Crystal & Symmetry & Method & Fermi-level density of states [per eV per atom] \\
\hline
Rh2InAl & P4/mmm & r²SCAN & 0.30 \\
CsCl-type SmTl & - & r²SCAN & 0.61 \\
SrRh2B2 & I4/mmm & r²SCAN & 0.13 \\
rhombohedral NiRh₂V & R3̄m & r²SCAN & 0.64 \\
trigonal Ba₃InO₉Sb₂ & P3̄m1 & r²SCAN & 0.049 \\
monoclinic BPdRh & C2/m & r²SCAN & 0.45 \\
monoclinic P₂SSc₆Te₃ & C2/m & r²SCAN & 0.48 \\
orthorhombic Al₄LuNi & Cmcm & r²SCAN & 0.30 \\
La3MgZn & Cmcm & r²SCAN & 0.82 \\
CuRh2O4 & Fd-3m & r2SCAN+U & 0.72 \\
monoclinic Au₄PdZn & C2/m & r²SCAN & 0.24 \\
monoclinic Ba₄BiIn & C2/c & r²SCAN & 0.39 \\
Y2MgIr2 & Immm & r²SCAN & 0.46 \\
monoclinic Al₉Pt₃Y₂ & C2/c & r²SCAN & 0.25 \\
orthorhombic Ga₅Pt₃Y₂ & Cmc2₁ & r²SCAN & 0.40 \\
Ta4Nb5W2 & P-1 & r²SCAN & 1.09 \\
monoclinic F₅Hg₂Mo & C2/m & r2SCAN+U & 0.18 \\
orthorhombic InLa₂MnSe₅ & Cmc2₁ & r2SCAN+rVV10 & 0.040 \\
tetragonal C₄MoTi₄ & I4/m & r²SCAN & 0.41 \\
orthorhombic Ge₂LaRh & Cmcm & r²SCAN & 0.44 \\
C15 CaPd₂ & Fd3̄m & r²SCAN & 0.55 \\
Zr9Pd11 & I4/m & r²SCAN & 0.70 \\
orthorhombic GaHf₂Zn₂ & Cmmm & r²SCAN & 0.39 \\
Mg2Zr3Pd3 & P63/mcm & r²SCAN & 1.02 \\